According to r²SCAN+rVV10, Ag6TaVSe8 (P-4m2) has an electron eff. mass (ab plane) of 9.7 m₀ and an electron effective mass along c of 1.9 m₀.
At the r²SCAN+U level, Na2LiNi3O6 (P-1) shows a conduction-band effective mass at 3° from [1−11] of 1.1 m₀, a conduction-band effective mass at 26° from [1−1−1] of 2.6 m₀ and a conduction-band effective mass at 19° from [110] of 12 m₀.
At the r²SCAN+U level, Ce2HCl3 (C2/m) shows an electron effective mass along the b axis of 5.1 m₀ and an a-axis electron effective mass of 6.7 m₀.
According to r²SCAN+rVV10, HfSnF6 (P2/c) has an electron mass 2° off the c-axis of 0.50 m₀, an electron effective mass at 2° from the normal to the bc plane of 2.8 m₀ and an electron effective mass along the b axis of 17 m₀.
According to DFT-r2SCAN, Y3AlVS7 (P63) has an electron eff. mass (ab plane) of 3.0 m₀ and an electron effective mass along c of 1.2 m₀.
At the r²SCAN+U level, Y3MnO6 (Cmc21) shows an electron effective mass along c of 14 m₀.
At the r²SCAN+U level, SrCrReO6 (P312) shows an electron eff. mass (ab plane) of 3.3 m₀ and an electron effective mass along c of 1.6 m₀.
According to r²SCAN+rVV10, RbCuPuS3 (Cmcm) has an a-axis electron effective mass of 4.0 m₀ and an electron effective mass along c of 6.5 m₀.
At the r²SCAN+rVV10 level, C5H7FO4 (P21/c) shows an electron effective mass perpendicular to the ab plane of 4.3 m₀, an electron effective mass along the b axis of 14 m₀ and an a-axis electron effective mass of 30 m₀.
According to r²SCAN+rVV10, BaAgInSe3 (P21/m) has an electron effective mass along the b axis of 0.17 m₀, an electron mass 13° off the c-axis of 0.20 m₀ and an electron effective mass at 13° from the normal to the bc plane of 0.21 m₀.
According to DFT-r2SCAN, AgPO3 (silver(I) metaphosphate) (P21/c) has a conduction-band effective mass along the bc-plane normal of 0.49 m₀, an electron effective mass along the b axis of 0.51 m₀ and an electron effective mass along c of 0.55 m₀.
According to DFT-r2SCAN, CsNaPuO3 (P21/m) has an electron effective mass along the b axis of 6.1 m₀.
According to r²SCAN+rVV10, Rb2Ce2USe6 (C2/m) has an electron effective mass along the b axis of 8.0 m₀.
According to DFT-r2SCAN, Na2HfTe3O12 (R-3m) has an electron eff. mass (ab plane) of 0.47 m₀ and an electron effective mass along c of 0.39 m₀.
According to DFT-r2SCAN, CaScF5 (C2/c) has an electron effective mass along c of 4.9 m₀.
At the r²SCAN+U+rVV10 level, PbMgMnCl6 (P-31c) shows an electron eff. mass (ab plane) of 1.6 m₀ and an electron effective mass along c of 0.94 m₀.